Computed values

hexagonal GeO<sub>2</sub> / HSE / calculated band gap: 5.3 eV; vs experimental value: band gap = 6.6 eV (hexagonal, quartz type)
rhombohedral LiNbS<sub>3</sub> in R3c / r²SCAN+D3(BJ)-ATM / calculated band gap: 1.0 eV
tetragonal LuNaSSe in I4<sub>1</sub>md, +0.5% uniaxial deformation along [110] / PBE0+D3(BJ)-ATM / calculated band gap: 3.6 eV
D022-TiGa<sub>3</sub> in I4/mmm, biaxially strained by +0.8% in the (100) plane / GGA-PBE / calculated band gap: 0.0 eV; vs experimental value: unstrained TiGa3 (tetragonal, I4/mmm): band gap = 0 eV (a metal, no gap)
calcite-type GaBO3 in R-3c / HSEsol / calculated band gap: 5.6 eV
hexagonal ordered AlSe<sub>0.5</sub>S<sub>0.5</sub> in P-6m2 / PBE+D3 / calculated band gap: 1.3 eV
orthorhombic ordered AlAs<sub>0.5</sub>Sb<sub>0.5</sub> in C222, -4.5% uniaxial deformation along [100] / HSE06@PBE / calculated band gap: 1.4 eV
trigonal CsRbSnF<sub>6</sub> in P3m1 / r²SCAN / calculated band gap: 6.5 eV
fluorite HfO<sub>2</sub> / PW91 / calculated band gap: 3.8 eV; vs experimental value: HfO2 (phase not stated): band gap = 5.8 eV (approximate)
hexagonal Cu<sub>2</sub>NiSe<sub>3</sub> in P-6m2, under 3 GPa pressure / HSE / calculated band gap: 0.0 eV
trigonal HfSnS<sub>2</sub>Se<sub>2</sub> in P3m1 / HSE06@PBE / calculated band gap: 1.3 eV
rhombohedral CdHgSSe in R3m, biaxially strained by -3% in the (0001) plane / r²SCAN / calculated band gap: 0.2 eV
orthorhombic Sn<sub>2</sub>GeSiO<sub>8</sub> in Cmm2 / HSE06@PBE / calculated band gap: 2.9 eV
hexagonal WC in P-6m2, +3% biaxial strain in the (0001) plane / GGA-PBEsol / calculated band gap: 0.0 eV; vs experimental value: unstrained WC (P-6m2): band gap = 0 eV (a metal, no gap)
trigonal GeBi<sub>3</sub>SbTe<sub>7</sub> in P3m1, biaxially strained by -0.75% in the (0001) plane / HSE06@PBE / calculated band gap: 0.6 eV
calcite-type ScBO<sub>3</sub> in R-3c / r²SCAN / calculated band gap: 4.8 eV